Computed values

With r2SCAN meta-GGA, we obtain for the (0001) surface plane of Zr2CoCaO6 [R-3, no. 148] (on: cation) an E_ads(O) on a metal or metalloid ion of 2.40 eV.
With r2SCAN+U, we obtain for the (010) surface plane of VFeSi2O6 [Pbca, no. 61] (on: cation) an E_ads(O) on a metal or metalloid ion of -0.42 eV.
Calculations on the (100) surface plane of Mo2O3 [Pbcn, no. 60] (on: cation) with r2SCAN+U yield an E_ads(O) on a metal or metalloid ion of -0.68 eV.